First-principles data

According to PBE+D3(BJ), ZrTiTe4 (P2/m, #10) (remark: doubtful: the k-mesh, or the interpolation on it, may be too coarse) has a density of states within about 0.2 eV of the Fermi level of 0.348 states/eV per atom.

At the PBE level, LaNi2SnSi (I4mm) shows a density of states within about 0.2 eV of the Fermi level of 0.778 states/eV per atom.

At the RPBE level, the (010) facet of Ni2SiGe (Pmc21, #26) (17.3 Å film) shows a density of states within about 0.2 eV of the Fermi level of 0.440 states/eV per atom.

According to BLYP, the (100) facet of BaCoFeAs2 (I-4m2, #119) (3.9 Å film) (remark: doubtful) has a density of states within about 0.2 eV of the Fermi level of 1.497 states/eV per atom.

According to WC, a (110) slab of Li (about 11 Å thick) has a density of states within about 0.2 eV of the Fermi level of 0.524 states/eV per atom.

At the WC level, the (111) facet of face-centered cubic Au (7.2 Å film) shows a density of states within about 0.2 eV of the Fermi level of 0.331 states/eV per atom.

According to PBEsol, Li2ZnGe (F-43m, #216) (remark: doubtful) has a density of states within about 0.2 eV of the Fermi level of 0.031 states/eV per atom.

According to PBEsol, the (001) facet of CoCu2 (I4/mmm, #139) (5.5 Å film) has a density of states within about 0.2 eV of the Fermi level of 0.904 states/eV per atom, a spin polarisation near the Fermi level of -59.68 % and a largest spin moment on one atom of 1.615 μB.

At the PBE level, a (110) slab of Ca (about 10 Å thick, with Ba for the outermost Ca) shows a density of states within about 0.2 eV of the Fermi level of 1.549 states/eV per atom.

According to PBE, B2 NiAl has a density of states within about 0.2 eV of the Fermi level of 0.425 states/eV per atom and a mean Fermi velocity of 7.236 10⁵ m/s.

At the r2SCAN level, the (010) surface of lautite (CuAsS) (Pnma) (7.5 Å film) shows a density of states within about 0.2 eV of the Fermi level of 0.274 states/eV per atom.

According to r2SCAN, the (110) facet of bcc Ta (18.6 Å film) has a density of states within about 0.2 eV of the Fermi level of 1.228 states/eV per atom.

At the r2SCAN level, the (11-20) surface of NbMoN2 (P-6m2) (8.7 Å film) shows a density of states within about 0.2 eV of the Fermi level of 0.379 states/eV per atom.

According to PBEsol, a (111) slab of Ni3Ga (about 8 Å thick, with Al for the outermost Ga) has a density of states within about 0.2 eV of the Fermi level of 1.030 states/eV per atom, a spin polarisation near the Fermi level of -38.00 % and a largest spin moment on one atom of 0.270 μB.

According to PBEsol, NiTeSe (P3m1, #156) has a density of states within about 0.2 eV of the Fermi level of 0.485 states/eV per atom and a mean Fermi velocity of 5.538 10⁵ m/s.

According to r2SCAN, the (110) facet of V2MnFe (P4/mmm, #123) (6.0 Å film) (remark: doubtful) has a density of states within about 0.2 eV of the Fermi level of 0.687 states/eV per atom, a spin polarisation near the Fermi level of -20.94 % and a largest spin moment on one atom of 3.389 μB.

At the PBE level, the (110) facet of NiSi2 (Fm-3m, #225) (9.6 Å film) (remark: doubtful) shows a density of states within about 0.2 eV of the Fermi level of 0.333 states/eV per atom.

According to LDA, a (110) film of NaBi (about 7 Å thick ({100} on the underlying cubic axes), with Pb for the outermost Na) (remark: doubtful) has a density of states within about 0.2 eV of the Fermi level of 0.581 states/eV per atom.

At the PBE level, the (100) facet of KZn2Ga2 (P4/nmm, #129) (4.4 Å film) shows a density of states within about 0.2 eV of the Fermi level of 0.432 states/eV per atom.

According to PBE, the (100) facet of BaMg2Pb2 (P4/nmm, #129) (4.9 Å film) has a density of states within about 0.2 eV of the Fermi level of 0.456 states/eV per atom.

According to PBEsol, the (100) facet of PtNiGeSi (Pmn21, #31) (3.5 Å film) has a density of states within about 0.2 eV of the Fermi level of 0.662 states/eV per atom.

At the PBE level, the (010) facet of TaVP2 (Imm2, #44) (9.9 Å film) shows a density of states within about 0.2 eV of the Fermi level of 0.610 states/eV per atom.

According to PBE+D3(BJ), a nanosheet of NbSeTe (P-3m1, #164) (1 layer) has a density of states within about 0.2 eV of the Fermi level of 1.035 states/eV per atom.

According to r2SCAN, a (100) slab of VO2 (about 9 Å thick, with Se for the outermost O) has a density of states within about 0.2 eV of the Fermi level of 0.314 states/eV per atom, a spin polarisation near the Fermi level of 80.31 % and a largest spin moment on one atom of 1.170 μB.